Calculated properties

r2SCAN+rVV10//rev-vdW-DF2 predicts that HCl adsorbate on RuSi(110) in the CsCl structure, terminated by both Ru and Si, carrying 6.2 preadsorbed P per nm² (in-plane cell area 0.97 nm²) (remark: the same calculation in rev-vdW-DF2 missed its lab check on clean surfaces) has a surface binding energy of the adsorbate, E_b (negative if bound) of -0.29 eV. optB88-vdW//rev-vdW-DF2 predicts that H2 adsorbed on Si-terminated MnP-structured RhSi(011) (b < a < c) precovered with 12.6 Si nm⁻² (in-plane cell area 1.58 nm²) (remark: the same calculation in rev-vdW-DF2 missed its lab check on clean surfaces; the search may have missed a lower arrangement of the layer) has a surface binding energy of the adsorbate, E_b (negative if bound) of -0.09 eV and a change in adsorption energy relative to the clean surface (positive = weaker binding) of -0.02 eV. RPBE//rev-vdW-DF2 predicts that Al(CH3)3 adsorbed on Al/Ru-terminated RuAl(110) (remark: the same calculation in rev-vdW-DF2 missed its lab check) has a surface binding energy of the adsorbate, E_b (negative if bound) of -0.73 eV and a formation energy (reference species: Al(s), CH4(g), H2(g)) of 1.38 eV. optB88-vdW//rev-vdW-DF2 predicts that atomic Cl adsorbed on Si-terminated PtSi(011) (axes b < a < c) precovered with 15.8 Si per nm² (in-plane cell area 1.58 nm²) (remark: the same calculation in rev-vdW-DF2 missed its lab check on clean surfaces; the surface itself rearranges; the layer rearranges into a lower form than its reference; the search may have missed a lower arrangement of the layer) has a surface binding energy of the adsorbate, E_b (negative if bound) of -3.90 eV and a change in adsorption energy relative to the clean surface (positive = weaker binding) of -0.11 eV. rev-vdW-DF2//r2SCAN+rVV10 gives ZrCl4 adsorbed on a fluorinated α-Al2O3(0001) surface bearing 5.1 terminal F/nm² and 5.1 bridging F/nm² (molecular adsorbate, areal density 0.73 nm⁻²) (remark: not checked against measurements) an adsorption energy, negative when adsorption is favourable of -0.93 eV. optB88-vdW//rev-vdW-DF2 predicts that atomic I adsorbed on Ni/Si-terminated NiSi(111) precovered with 1.3 iPr-amd per nm² (1.54 nm² cell, iPr-amd: N,N'-diisopropylacetamidinate) (remark: the same calculation in rev-vdW-DF2 missed its lab check on clean surfaces; the layer rearranges into a higher form than its reference, and a lower one may exist) has a surface binding energy of the adsorbate, E_b (negative if bound) of -2.63 eV. r2SCAN+rVV10//rev-vdW-DF2 gives Mo((CH3)3CN)2(N(CH3)2)2 adsorbed on Si-terminated tetragonal MoSi2(112) precovered with 3.6 I per nm² (1.65 nm² cell) (remark: the same calculation in rev-vdW-DF2 missed its lab check on clean surfaces) a surface binding energy of the adsorbate, E_b (negative if bound) of -3.11 eV. RPBE//rev-vdW-DF2 predicts that SiI3OCH(CH3)2 adsorbed on Si/Ti-terminated Ti5Si3(0001) (remark: the same calculation in rev-vdW-DF2 missed its lab check; the program warned about an electronic state; an adsorbate has partly split) has a surface binding energy of the adsorbate, E_b (negative if bound) of -1.29 eV and a ΔE_f (references: CH4(g), H2O(g), SiH4(g), HI(g), H2(g)) of -1.12 eV. RPBE-D3//r2SCAN+rVV10 predicts that XeF2/a-HfO2 (6.7 F nm⁻²) (molecular adsorbate, areal density 0.84 nm⁻²) (remark: not checked against measurements; one small patch, and a learned potential made the glass; the surface is metastable, as it has a lower form; at best metastable, as a reacted form is lower in r2SCAN+rVV10) has an adsorption energy, negative when adsorption is favourable of -0.76 eV. r2SCAN+rVV10//rev-vdW-DF2 predicts that MoO2Br2 adsorbed on the CH3-precovered Si-terminated Mo3Si(110) surface (7.4 CH3/nm²) (in-plane cell area 1.35 nm²) (remark: the same calculation in rev-vdW-DF2 missed its lab check on clean surfaces; the surface itself rearranges; the layer rearranges into a higher form than its reference, and a lower one may exist; the layer has a lower arrangement that the search missed) has a surface binding energy of the adsorbate, E_b (negative if bound) of -0.82 eV. rev-vdW-DF2 gives PH3/H(1 ML, fcc)/Co(0001) (molecular adsorbate, areal density 1.19 nm⁻²) (remark: not checked against measurements) an adsorption energy, negative when adsorption is favourable of -0.23 eV. optB88-vdW//rev-vdW-DF2 gives HI adsorbed on Ru(0001) precovered with 1.3 hfac per nm² (1.59 nm² cell, hfac: hexafluoroacetylacetonate) (remark: the same calculation in rev-vdW-DF2 missed its lab check on clean surfaces) a surface binding energy of the adsorbate, E_b (negative if bound) of -1.01 eV. HSE06-D3//r2SCAN+rVV10 predicts that WF6 adsorbed on GaN(10-10) with one OH on each top Ga and one H on each top N (molecular adsorbate, areal density 1.01 nm⁻²) (remark: not checked against measurements; at best metastable, as a reacted form is lower in r2SCAN+rVV10; a bond of the surface opens) has an adsorption energy, negative when adsorption is favourable of -1.42 eV. ωB97M-V//r2SCAN+rVV10 predicts that Ta(NMe2)5 adsorbed on bare wurtzite ZnO(10-10) (molecular adsorbate, areal density 0.54 nm⁻²) (remark: not checked against measurements) has an adsorption energy, negative when adsorption is favourable of -2.62 eV. rev-vdW-DF2//r2SCAN+rVV10 predicts that MgCp2 adsorbed on Ge(100)-(2×1), with one OH and one H on each dimer, and every OH on the same side of the row (coverage 0.78 per nm², intact) (remark: not checked against measurements; partly dissociated, with a bond stretched by over 18%) has an adsorption energy, negative when adsorption is favourable of -0.93 eV. r2SCAN+rVV10 predicts that N2O adsorbed on Si(111)-(1×1)-Cl with monolayer Cl termination of the top Si atoms (molecular adsorbate, areal density 0.87 nm⁻²) (remark: not checked against measurements) has an adsorption energy, negative when adsorption is favourable of -0.15 eV. optB88-vdW//rev-vdW-DF2 predicts that Pt(111) slab with adsorbed atomic F (remark: the same calculation in rev-vdW-DF2 missed its lab check) has a surface binding energy of the adsorbate, E_b (negative if bound) of -3.08 eV and a formation energy referenced to gas-phase HF and H2 of 0.72 eV. RPBE//rev-vdW-DF2 gives MoF6 on NH/Mo(321) at a precoverage of 10.8 NH/nm² (in-plane cell area 1.11 nm²) (remark: the same calculation in rev-vdW-DF2 missed its lab check on clean surfaces) a surface binding energy of the adsorbate, E_b (negative if bound) of -1.76 eV. r2SCAN+rVV10 predicts that InMe3 adsorbed on α-quartz SiO2(10-10) with 7.6 vicinal silanols per nm² (molecular adsorbate, areal density 0.76 nm⁻²) (remark: this method missed its lab check) has an adsorption energy, negative when adsorption is favourable of -0.80 eV. rev-vdW-DF2 predicts that PH3 adsorbed on Rh(100) (remark: this method missed its lab check) has a surface binding energy of the adsorbate, E_b (negative if bound) of -1.76 eV. optB88-vdW//rev-vdW-DF2 gives SiH3Cl on tetragonal WSi2(112), Si-terminated, precovered with CO (9.6 nm⁻²) (in-plane cell area 1.24 nm²) (remark: the same calculation in rev-vdW-DF2 missed its lab check on clean surfaces; the surface itself rearranges; the layer rearranges into a lower form than its reference; an adsorbed state may be short-lived; the layer has a lower arrangement that the search missed; the search may have missed a lower arrangement of the layer; may include a further rebuilding of the surface; the layer is metastable) a surface binding energy of the adsorbate, E_b (negative if bound) of -0.46 eV and a change in adsorption energy relative to the clean surface (positive = weaker binding) of -0.07 eV. HSE06-D3//r2SCAN+rVV10 predicts that GaEt3 adsorbed on fluorinated bixbyite In2O3(111), with 3.4 bridging F per nm² (molecular adsorbate, areal density 0.56 nm⁻²) (remark: not checked against measurements; at best metastable, as a reacted form is lower in r2SCAN+rVV10) has an adsorption energy, negative when adsorption is favourable of -1.45 eV. optB88-vdW//rev-vdW-DF2 predicts that adsorbed HI on CoSi(100) (mixed Co/Si termination, I precoverage 6.0 nm⁻²) (in-plane cell area 1.17 nm²) (remark: the same calculation in rev-vdW-DF2 missed its lab check on clean surfaces) has a surface binding energy of the adsorbate, E_b (negative if bound) of -0.35 eV. HSE06-D3//r2SCAN+rVV10 predicts that BCl3 on the bare, symmetric-dimer (2×1)-reconstructed diamond(100) surface (molecular adsorbate, areal density 0.99 nm⁻²) (remark: the same calculation in r2SCAN+rVV10 missed its lab check; at best metastable, as a reacted form is lower in r2SCAN+rVV10) has an adsorption energy, negative when adsorption is favourable of -0.41 eV.